First-principles data

With HISS, we obtain for Ga on the N site in gallium nitride (net spin 1 μB at charge +3 and 2 μB at charge +2, in a metastable form at charge +2) (remark: one charge is never the lowest (negative U); one vibration describes it poorly; other motions may carry the capture; such barriers missed their lab check, and real ones can be far lower) a Marcus capture barrier (hole capture at charge +2) of 0.00 eV.
With r2SCAN+rVV10, we obtain for pseudomorphic Ta on Pt(100) (2 monolayers) (remark: the program warned about an electronic state) a work function of 5.09 eV, a shortest distance from the first layer to substrate Pt of 2.80 Å, a Bader charge per atom of the first layer of 0.76 e, a magnitude of the top layer's Hirshfeld spin moment per atom of 0.00 μB and a top layer's d-band centre relative to the Fermi level of 1.14 eV.
With ωB97M-V//ωB97X-D3(BJ), we obtain for the electron-attachment-induced fragmentation of vapor-phase Hf(O)H2 into Hf(O)H⁻ and neutral H (remark: not checked against measurements) a thermochemical threshold energy at 0 K of 1.58 eV.
Calculations on the electron-attachment-induced fragmentation of vapor-phase Si(O)H(OH) into SiH(OH)⁻ and neutral O with r2SCAN-D4//ωB97X-D3(BJ) (remark: not checked against measurements) yield a thermochemical threshold energy at 0 K of 5.90 eV.
Calculations on O in an interstitial position in tantalum (space group Im-3m) (most stable site, O next to 6 Ta) with r2SCAN yield a shortest O-Ta distance of 2.03 Å and a distance of O from the nearest ideal Ta site of 1.65 Å.
With DD-PBE0, we obtain for interstitial H in amorphous In-Ga-Zn oxide (In:Ga:Zn = 2:3:1) (mean over samples, Fermi level at the conduction band minimum, against ½H2) (remark: a learned potential made the glass; not checked against measurements) a formation energy at the most stable site (charge +1) of -0.62 eV and a formation energy at the most stable site (charge -1, counting only the hydride at -1) of 0.13 eV.
Calculations on the (221) surface of NiSi2 (fluorite structure, unreconstructed, terrace ending in a whole Si-Ni-Si layer, vicinal to (111), lowest-energy edge termination in PBEsol at midway chemical potentials, whose least coordinated atom is Ni with 6 neighbours, stoichiometric) with PBEsol (remark: not checked against measurements) yield a surface energy of 1.32 J/m².
Calculations on the reaction 31 NiCp2(g) + 12 SiCl4(g) + 55 H2(g) → Ni31Si12(s) + 62 CpH(g) + 48 HCl(g) with RPBE//rev-vdW-DF2 (remark: this method missed its lab check, putting depositions too far uphill) yield an electronic reaction energy of -16.42 eV, a reaction free energy with each gas at 1 bar (200 °C) of -25.71 eV, a reaction free energy with each gas at 1 bar (300 °C) of -28.56 eV and a reaction free energy with each gas at 1 bar (400 °C) of -31.13 eV.
Calculations on the cleavage of the Si–N bond of the silicon nitride cluster model Si(NH2)(OH)2-N(SiH3)2 by HF in aqueous solution (3 further explicit waters, etchant at 1 mol/L, associative path) with ωB97M-V/SMD//B3LYP-D4 (remark: this method missed its lab check; in ωB97M-V/SMD it lies below a neighboring minimum, so is no barrier from that side) yield a Gibbs energy of the second transition state relative to the separated reactants (H transfer, 25 °C) of 39.6 kJ/mol and a Gibbs energy of the third transition state relative to the separated reactants (2 H transfers, 25 °C) of 43.5 kJ/mol.
With r2SCAN-D4//ωB97X-D3(BJ), we obtain for the gas-phase dissociative electron attachment e⁻ + CrCl3 → CrCl2⁻ + Cl (remark: not checked against measurements) a thermochemical threshold energy at 0 K of 0.74 eV.
Calculations on gaseous Co(MeCp) (name: (methylcyclopentadienyl)cobalt) with binary-encounter-Bethe (BEB) theory on Hartree-Fock orbitals with an ωB97M-V threshold (remark: not checked against measurements; Hartree-Fock's electronic state may differ from DFT's) yield a total electron-impact ionization cross section at 8 eV of 0.252 Å², a total electron-impact ionization cross section at 10 eV of 1.06 Å², a total electron-impact ionization cross section at 12 eV of 1.88 Å², a total electron-impact ionization cross section at 15 eV of 3.37 Å², a total electron-impact ionization cross section at 20 eV of 6.58 Å² and a total electron-impact ionization cross section at 30 eV of 11.5 Å².
With RPBE, we obtain for a Si dangling bond (backed by three Si, a centre of the Pb family) near the interface of Si2N2O/Si(001) (0.8 Å into the Si from interface 1, total charge 0, reaction: Si-H → H in one of that atom's back bonds) (remark: one path at one site in one model; the same calculation in HSE06 missed its lab check) a forward barrier of 1.62 eV.
Calculations on Mo(110) with one Mo atom 4.4 Å below the surface replaced by Al with RPBE on rescaled rev-vdW-DF2 geometries (remark: the same calculation in rev-vdW-DF2 missed its lab check on pure metals) yield a substitution energy (Al taken from solid Al, Mo returned to solid Mo) of -0.57 eV.
With r2SCAN, we obtain for a defect pair of a C atom occupying an O lattice site and a S atom occupying an O lattice site in alpha-quartz silica (space group P3_221) (charge +1, C1 symmetry) a bond length C-S (at the defect) of 1.768 Å and a net spin moment of 1 μB.
With r2SCAN with spin–orbit coupling + Boltzmann transport with a constant relaxation time, we obtain for Re2SbO6 (space group C2/c) (r2SCAN structure, axes b < c < a) (remark: the same calculation in r2SCAN missed its lab check on Hall coefficients for a constant mean free path; so anisotropic that a polycrystal's value can lie far from the mean) an ordinary weak-field Hall coefficient at 295 K (negative if electron-like) (averaged over directions) of -4.71 ×10⁻¹⁰ m³/C.
Calculations on the gas-phase dissociative ionization e⁻ + nBuNH2 → nBu⁺ (rearranged) + NH2 + 2 e⁻ (parent molecule: butylamine) with PBE0-D3(BJ)//ωB97X-D3(BJ) yield a thermochemical threshold energy at 0 K of 10.54 eV.
Calculations on the reaction W(CO)6 → W(CO)5* + CO* on clean (110) surface of tungsten (1.13 nm² cell, gas at 10 Pa) with transition-state theory on rev-vdW-DF2//r2SCAN+rVV10 (remark: this method missed its lab check on sticking probabilities; a lower path may exist; other bonds change too; the adsorbed molecule has a nearly broken bond) yield a Arrhenius activation energy of the reaction from the adsorbed state (250 °C) of 0.15 eV and a log10 of the rate constant of the reaction from the adsorbed state in s⁻¹ (250 °C) of 10.6.
With rev-vdW-DF2//r2SCAN+rVV10, we obtain for the etch step *RhF2 + *F → RhF3(g) (the Rh is an adatom, and takes F from the terrace) on Rh(111) with 9.1×10¹⁴ cm⁻² F adsorbed on the terrace (0.99 nm² cell) (remark: not checked against measurements; its electronic state is in doubt; r2SCAN+rVV10's magnetism here may be an artefact) a reaction energy (to the adsorbed products, before desorption) of 0.03 eV and a reaction energy (to the adsorbed product in its lowest form found) of -0.39 eV.
Calculations on the band of the bend of OH bonded to three Al (the lower in wavenumber of 2 such; 5 modes per cell) on hydroxylated α-Al2O3(1-102) surface with 4.1 terminal and 4.1 bridging OH groups per nm² (1.2 nm² cell) with rev-vdW-DF2 (remark: such values missed their lab check in r2SCAN+rVV10) yield a harmonic wavenumber (intensity-weighted mean) of 1087 cm-1.
With r2SCAN-D4//ωB97X-D3(BJ), we obtain for the encounter complex of ScCl3 and HN(CH3)2 in the gas-phase protolysis yielding Sc(N(CH3)2)Cl2 and HCl (singlet) (remark: not checked against measurements) an enthalpy at 298 K relative to the separated reactants of -172.4 kJ/mol.
With HSE06, we obtain for W in an interstitial position in beta-gallium(III) oxide (remark: a lower state may be missing; spin-orbit coupling matters here, and is left out; less sure for a partly filled d or f shell; an unsure finite-size correction; the host's gap may be too narrow; this method missed its lab check) a transition level above valence band (+6/+5) of 1.45 eV and a transition level below conduction band (+6/+5) of 2.78 eV.
Calculations on the reaction Hf* + 4 F* + 3 Sn(acac)2(g) → HfF(acac)3(g) + 3 SnF(acac)(g) at the added Hf atom (originally bonded to 6 F) on HfF4(100) + 1 HfF4 unit (1.52 nm² cell) with ωB97M-V//r2SCAN+rVV10 (remark: r2SCAN+rVV10 missed its lab check on which materials etch) yield an overall reaction energy per atom removed of 1.16 eV.
Calculations on the wet-etch step in which aqueous F⁻ together with NH4⁺ breaks the Si-O bond of Si(OSiH3)3-OH (cluster model for SiO2) (3 further explicit waters, etchant at 1 mol/L, its parts already together, associative path) with ωB97M-V/SMD//B3LYP-D4 (remark: this method missed its lab check; in ωB97M-V/SMD it lies below a neighboring minimum, so is no barrier from that side; a structure keeps a stray imaginary mode) yield a Gibbs energy of the second transition state relative to the separated reactants (H transfer, 25 °C) of 42.7 kJ/mol.
Calculations on a freestanding ZrO2 membrane with (001) faces and 2 cation layers, derived from the monoclinic P21/c polymorph (in-plane lattice relaxed, with areas as cut, bare) with LDA on r2SCAN+rVV10 geometries (remark: not checked against measurements; the film left that phase as it relaxed, and what it became depends on the search) yield an excess energy per surface area (mean of both faces, relative to the crystal) of 0.984 J/m², an energy relative to the bulk monoclinic (P21/c) phase of 824.1 meV per cation and a magnitude of the difference between its faces' vacuum levels of 0.00 eV.